- MgIn5O8 (space group F-43m): DFT-PBEsol theoretical electronic band gap 0.0 eV
- HgCd2SnS4 (space group Cmmm): DFT-r2SCAN theoretical electronic band gap 0.0 eV